Simulation summary

With transition-state theory on r²SCAN+rVV10, we obtain for tetrakis(dimethylamido)hafnium adsorbed on a full inhibitor layer of (dimethylamino)trimethylsilane (bound by SiMe3(NMe2) → SiC3H9* + C2H6N*; 1.1 per nm²) on Ru(0001), with a quarter layer of O in hcp hollows (2×2) (1.76 nm² cell, gas at 10 Pa) (remark: not checked against measurements; with estimated vibrations) a log10 of the equilibrium fractional coverage by the intact molecule, ignoring reactions (250 °C) of -6.2. With transition-state theory on rev-vdW-DF2//r²SCAN+rVV10, we obtain for the reaction Hf(NMe2)4 → HfC8H24N4(H)* (in which the surface's O-H bond parts, with what it took from the surface in brackets; Hf(NMe2)4 = tetrakis(dimethylamido)hafnium) at a full inhibitor layer of butyl(dimethylamino)dimethylsilane (bound by SiMe2(nBu)(NMe2) + H* → SiC6H15* + C2H7N; 2.5 per nm²) on a-HfO2 with a surface OH coverage of 6.7 per nm² (1.19 nm² periodic slab, gas held at 10 Pa) (remark: not checked against measurements; one patch of a glass that a learned potential made; with estimated vibrations) a Arrhenius activation energy of the reaction from the adsorbed state (250 °C) of 1.44 eV, a log10 of the rate constant of the reaction from the adsorbed state in s⁻¹ (250 °C) of -4.0 and a log10 of the forward rate per site in s⁻¹, ignoring the reverse reaction (250 °C) of -13.3.